DFT results

formula, space group, case, theory, remark, result
an O vacancy with added F near the interface of amorphous HfO2 on amorphous InGaZnO4, -, 1.0 Å into the amorphous InGaZnO4 from interface 1, HISS, one site in one model; one charge is only metastable; includes a wider rearrangement of the stack; the same calculation in HSE06 missed its lab check, Fermi level above the amorphous InGaZnO₄ VBM at which charge states +1 and 0 have equal formation energy 5.48 eV
"shorted GaN thin-film capacitor (wurtzite structure, (0001) orientation) with TiB₂(0001) electrodes terminated by titanium", -, "8 cation layers, AlB₂-type TiB₂ pseudomorphic to the film, single ferroelectric domain, abrupt junctions", r2SCAN+rVV10, not checked against measurements, min. principal electrode strain for lattice matching to the film (tensile > 0) 5.2 %; principal strain ε_max of the electrode constrained to the film lattice (negative if compressive) 5.2 %
the gas-phase reaction ReBr2 → ReBr + Br, -, -, a collision-limit estimate on r2SCAN-D4//PBE0-D3(BJ), not checked against measurements; a ground state's spin is unsure; the program warned about an electronic state, log10 of an upper bound on the high-pressure rate constant in s⁻¹ at 200 °C -31.5; log10 of an upper bound on the high-pressure rate constant in s⁻¹ at 300 °C -23.1; log10 of an upper bound on the high-pressure rate constant in s⁻¹ at 400 °C -17.2
β-Si₃N₄ (0001) with surface densities of 6.0 nm⁻² for NH₂ and 6.0 nm⁻² for NH, -, "surface N atom (bonded to H and Si, and to Hf of the adsorbate; accepting an H bond from N; 0.1 Å above the adsorbate-free surface's top heavy atom) beside the adsorbed product of the step N-H* + Hf(OtBu)4 → N-Hf(OtBu)3* + tBuOH, adsorbed at an areal density of 0.67/nm²", r2SCAN+rVV10, the product may have lower forms, internuclear distance of the nitrogen-hydrogen bond 1.01 angstrom; internuclear distance of the nitrogen-silicon bond 1.71 angstrom; surface–adsorbate N–Hf bond length 2.11 angstrom; H···A distance as acceptor A in N–H···A 2.21 angstrom
PBr⁺ → Br⁺ + P (gas phase), -, -, ωB97M-V//ωB97X-D3(BJ), not checked against measurements, 0 K dissociation energy 5.60 eV
CuAl2, I4/mcm, "Cl trapped at a vacancy of Al, Cl next to 4 Al and 2 Cu", r2SCAN meta-GGA, -, energy quantum of the softest of the three localised chlorine vibrations with the host held fixed 23 meV; second-lowest of the three local vibrational mode energies of Cl (host atoms fixed) 24 meV; highest vibrational mode energy ħω of Cl (host atoms fixed) 27 meV
F in place of O at the head-to-tail 90° domain wall on (101) in tetragonal PbTiO3, -, "charge +1, defect at (0, 0.5, 0.5) of the non-polar parent's cell, one defect per 89 Å² of wall", r2SCAN+rVV10, not checked against measurements; a lower bound, "domain-wall motion barrier without the defect, for the same wall area 0.043 eV"
alpha-Bi₂Pd, -, "crystal structure from r²SCAN, cell edges b, c, a in order of increasing length", r2SCAN + spin-orbit coupling + Boltzmann transport with a constant mean free path, the same calculation in r2SCAN missed its lab check, direction-averaged ordinary low-field Hall coefficient RH at 295 K (negative for electrons) -0.778 ×10⁻¹⁰ m³/C
"Ru(0001), with a quarter layer of O in hcp hollows (2×2)", -, "C atom (in C8H10O2Ru; bonded to 2 H, C and Ru; one of 2 alike) of the adsorbed product of the step Ru(dmbd)(CO)3 → Ru(dmbd)(CO)2* + CO* (dmbd = 2,3-dimethylbutadiene), coverage 0.99 per nm²", r2SCAN ΔSCF on r2SCAN+rVV10 geometries, "its lab check passed, but had no case like this; the product may have lower forms", C 1s core-level binding energy relative to EF (calibrated against one experimental peak) 283.45 eV
amorphous Ta2O5 with 4.7 OH per nm², -, "reaction [C4H9O3P]H* + MoCl5 → [C4H9O3P]MoCl4* + HCl at a full inhibitor layer of butylphosphonic acid (bound by BuPO3H2 + OH* → PC4H10O3* + H2O; 4.7 per nm²), less one molecule per cell,, 1.27 nm² cell", HSE06-D3(BJ)//r2SCAN+rVV10, "not checked against measurements; from a constrained structure, not a true saddle; one patch of a glass that a learned potential made; the products lie above the transition state; the reference layer relaxed to a lower form; the slab has a lower form", transition-state energy referenced to the reactants at infinite separation -0.77 eV
a-In–Ga–Zn–O with cation ratio In:Ga:Zn = 2:2:1, -, "O atom (of a hydroxyl; neighbours Ga at 2.07 Å (which has 5 O), In at 2.27 Å (5 O), In at 2.35 Å (6 O); H at 0.969 Å; 0.97 Å from the defect) at interstitial H (charge -1; as a hydroxyl; nearest metals Ga at 2.4 Å, In at 2.6 Å, In at 2.7 Å, In at 3.2 Å and In at 3.2 Å)", LAK on r2SCAN geometries, "such values missed their lab check; a learned potential made the glass; metals trap two of the electrons, and in HSE06 such forms are almost never as stable as charge +1; includes a lasting rearrangement of the glass", NQCC C_Q for ¹⁷O -6.72 MHz; EFG tensor asymmetry 0.46
amorphous GaZnO_x (Ga/Zn = 1/5), -, "Zn atom (neighbours O at 1.87 and 1.89 Å; nearest metal Zn at 2.64 Å; 1.74 Å from the defect) with the most spin in its sphere at an O vacancy (charge +1; the missing O was bonded to 4 Zn; nearest metals Zn at 1.7 Å, Zn at 1.9 Å, Zn at 2.1 Å, Zn at 2.5 Å and Zn at 3.4 Å)", LAK on r2SCAN geometries, not checked against measurements; a learned potential made the glass; the isotropic part lacks core polarization; this form is never the stable one in HSE06, ⁶⁷Zn Fermi contact coupling constant 210 MHz; principal value of A(⁶⁷Zn) with the smallest magnitude 197 MHz; ⁶⁷Zn HFC tensor principal value of intermediate magnitude 203 MHz; principal ⁶⁷Zn HFCC (largest in magnitude) 228 MHz
hydroxylated monoclinic ZrO₂(-111) with 4.5 bridging OH nm⁻², -, "MoO2Cl2 adsorbed on a full inhibitor layer of bis(dimethylamino)dimethylsilane (bound by SiMe2(NMe2)2 + H* → SiC4H12N* + C2H7N; 2.3 per nm²), 1.33 nm² supercell, gas pressure 10 Pa", transition-state theory on rev-vdW-DF2//r2SCAN+rVV10, not checked against measurements; the reference layer relaxed to a lower form; with estimated vibrations, "log10 of the equilibrium site occupancy (fraction of sites) by the intact molecule at 400 °C, neglecting reactions -11.2"
C, Fd-3m, Ca on a lattice site (Ca_C), r2SCAN meta-GGA, this charge state isn't settled, "r_min(Ca–C), charge state q = 0 1.82 angstrom; Ca off-site displacement, q = 0 0.47 angstrom"
rutile SnO₂, -, "vacancy-mediated F diffusion on the O sublattice, path: the lowest for long-range travel, charge +3", r2SCAN meta-GGA, the pair may not be bound; a rival form or path lies close; not checked against measurements, "migration volume (positive if pressure raises the barrier) -0.4 Å³; strain derivative of the migration barrier for biaxial strain in the (001) plane (tensile positive) 16 meV/%; smallest signed change in migration barrier per unit tensile strain over all orientations, uniaxial stress along [100] -49 meV/%; largest (most positive) strain coefficient of the migration energy among orientations, under uniaxial tension along [100] 56 meV/%"
amorphous phase of SiO₂, -, "one Ar atom, lowest-energy site in one cell, centered 3.05 Å from the nearest atom of the pristine glass, shortest contact Ar–O 3.10 Å", rev-vdW-DF2 on r2SCAN+rVV10 geometries, not checked against measurements; a learned potential made the glass, "solution energy E_sol (gas-phase reference, negative = bound) -0.15 eV"
wurtzite GaN, -, "Ti interstitial (Tiᵢ), charge +3, spin 1/2, about Cs symmetry, nucleus: Ga with 4 N at 1.93 to 2.10 Å, 6.31 Å from the atom with the most spin", r2SCAN on HSE06 geometries, -, CQ(⁶⁹Ga) 34.2 MHz; spin-up minus spin-down electron count in the atom's Voronoi cell 0.001 electrons
Si₀.₅Ge₀.₅(100)-(2×1) slab with one H adsorbed on each atom of the surface dimers, -, "reaction Si-H* + BCl3 → Si-Cl* + BHCl2, in-plane cell area 1.22 nm²", optB88-vdW//r2SCAN+rVV10, not checked against measurements; one random arrangement of the alloy, "reaction energy to the adsorbed products, relative to the separated reactants -0.49 eV; reaction energy from the separated reactants to the separated products -0.28 eV; ΔE_des (gaseous product) 0.21 eV"
interstitial O in amorphous In-Ga-Zn oxide (In:Ga:Zn = 5:1:3), -, "at a site where it rests at charge 0 as a peroxide ion, with O bonded to Zn at 2.03 Å, In at 2.18 Å, In at 2.65 Å, and O bonded to In at 2.10 Å, In at 2.16 Å, Fermi level at the conduction band minimum, against ½O2", r2SCAN meta-GGA, "a learned potential made the glass; not checked against measurements, and a related check on crystals missed; a single hole may be bound too weakly; one site in one model", formation energy in charge state -1 0.43 eV
selenium–bromine neutral-atom pair in isolation, -, for the lowest-energy unrestricted determinant found, scalar-relativistic r2SCAN, -, net number of unpaired electrons at 2.2 Å 1
α-As₂Te₃, -, Mg interstitial (Mgᵢ), HSE06 hybrid DFT, a further charge may be stable; a lower state may be missing; the guest may have taken a host atom's site; this method missed its lab check, minimum stable charge state 0.00 e
wurtzite ZnO, -, "Ga–vacancy complex (Ga_Zn–Vac_Zn), charge 0, spin 1/2, about C1 symmetry, nucleus: O with 4 Zn at 1.96 to 1.99 Å, 3.01 Å from the atom with the most spin, the lower in isotropic coupling's size of 2 such", HSE06 hybrid DFT, -, ¹⁷O A_iso -4.18 MHz; b(¹⁷O) in A∥ = a + 2b -5.69 MHz; ¹⁷O NQCC -0.57 MHz; asymmetry parameter of the electric-field-gradient (EFG) tensor 0.41; spin-up minus spin-down electron count in the atom's Voronoi cell 0.030 electrons; Ns↑ − Ns↓ in the atom's PAW sphere 0.001 electrons
bare Cu(100), -, "ordered monolayer of the thiol C4H10S (R-SH → RS* + ½ H2, R = butyl), 5.26 molecules per nm², 2 per cell", rev-vdW-DF2, this kind of calculation missed its lab check; without the metal adatoms that real thiolates bind, "adlayer thickness from the outermost atom of the uncoated surface to that of the adsorbates, disregarding hydrogen 6.4 angstrom"
gas-phase dissociative electron attachment e⁻ + tBuCHO → (CH3)3CCO + H⁻, -, "parent molecule: 2,2-dimethylpropanal", B2GP-PLYP-D3(BJ)//ωB97X-D3(BJ), not checked against measurements, 0 K thermochemical threshold energy 3.17 eV
"AB-type thermal ALD of Rh on Rh(211) (A = [RhCl(CO)₂]2, B = CH₃OH)", -, "doses: 10 Pa for 2 s then 100 Pa for 10 s, with 5 s purges", a mean-field microkinetic model on rev-vdW-DF2 (worse than guessing on published processes), "this model missed its lab check; every site acts as a step edge in the model; the model has no sink for the precursor's carbon, so any that stays limits growth; by-products leave only because the model's crowding weakens their binding; unlimited, CVD-like growth from an endless supply of gas; growth may be false, as it's under a layer whose volatility is assumed", "net GPC (Rh, 200 °C) 1.2 atoms/nm²; net GPC (Rh, 300 °C) 260 atoms/nm²"
TiN, Fm-3m, "kink in the [010]-directed step bounding the (100) terrace, unreconstructed, from the vicinal (21 -1 5) surface with kinks 10.5 Å apart and terraces 8.8 Å wide, the sort of kink that has 0.5 more N atoms than the crystal and its terraces would have, for the N atom with 3 neighbours within 2.53 Å", DFT (PBEsol), -, atomic shift from the bulk-truncated position perpendicular to the vicinal plane (positive toward the vacuum) -0.03 angstrom; mean bond-length relaxation (d − d_bulk)/d_bulk -7.1 %
bare TiSi₂(001) in the C54 phase, -, "HfCl4 adsorbed on a full inhibitor layer of 3-hexyne (bound by hexyne → C6H9* + H*; 2.6 per nm²), less one molecule per cell,, 1.57 nm² supercell, gas pressure 10 Pa", transition-state theory on r2SCAN+rVV10, not checked against measurements; the slab has a lower form; with estimated vibrations, "log10 of the equilibrium site occupancy (fraction of sites) by the intact molecule at 250 °C, neglecting reactions 0.0"
a-SiO₂/a-InGaZnO₄ stack, -, O atom (bonded to 2 Si at 1.64 to 1.66 Å and 1 In at 2.43 Å; 5.4 Å from the defect's centre; 3.0 Å into the amorphous SiO2 from the interface) at an O vacancy (charge 0; 1.3 Å into the amorphous InGaZnO4 from the interface) in a stack, HSE06 ΔSCF, atoms' shifts narrowly missed their lab check; one small model of the interface; includes a wider rearrangement of the stack, "ΔBE (O 1s, same atom, with defect minus without) 0.92 eV"
amorphous In-Ga-Zn oxide (In:Ga:Zn = 3:1:1), -, "In atom (neighbours O at 2.04, 2.12, 2.23, 2.25 and 2.46 Å; H at 1.96 Å; nearest metal Ga at 3.00 Å; 1.96 Å from the defect) at interstitial H (charge -1; as H on metal; nearest metals In at 2.0 Å, In at 2.0 Å, In at 2.8 Å, In at 2.9 Å and In at 3.0 Å)", LAK on r2SCAN geometries, "such values missed their lab check, which had only other elements; a learned potential made the glass; usually not the lowest form at this charge; includes a lasting rearrangement of the glass; the sign means little, as η is near 1", ¹¹⁵In quadrupole coupling C_Q (eQV_zz/h) -279 MHz; EFG tensor asymmetry 0.97
"Ge(100)-p(2×2) (bare surface, buckled dimers)", -, "reaction SiH3Me → SiH2Me* + H* (SiH3Me = methylsilane), 1.28 nm² supercell, gas pressure 10 Pa", transition-state theory on HSE06-D3(BJ)//r2SCAN+rVV10, r2SCAN+rVV10 missed its lab check on sticking probabilities; a lower path may exist, "Arrhenius parameter Ea for the rate constant from the adsorbed state at 250 °C 0.68 eV; common logarithm of the forward reaction rate coefficient (per second, from the adsorbed state) at 250 °C 5.8; common logarithm of the rate coefficient for the reverse process (per second) at 250 °C -4.2; log10 of the forward turnover frequency in s⁻¹ at 250 °C, neglecting the reverse reaction 0.2"
ZrHfO₄, Pc, "F–N complex (F_O–N_O), ordered phase of the alloy, minimum-energy defect configuration at each q", r2SCAN meta-GGA, not checked against measurements, "lowest principal elastic dipole moment at charge 0 (positive sign: defect expands the lattice) -1.7 eV; intermediate eigenvalue of the elastic dipole tensor in charge state 0 (positive for lattice expansion) 4.6 eV; P1 in the 0 charge state (elastic dipole principal values ordered P1 ≥ P2 ≥ P3, positive for dilatation of the crystal) 6.1 eV"
clean monoclinic HfO₂(-111), -, "ordered monolayer of the carboxylic acid C19H38O2 (R-COOH → RCOO* + H*, R = octadecyl, H* on a surface anion)", r2SCAN+rVV10 on rev-vdW-DF2 geometries, "not checked against measurements; a small difference, which magnifies errors", reaction energy per additional molecule as coverage goes from 2.29 to 4.58 nm⁻² (negative if favourable) -3.3 eV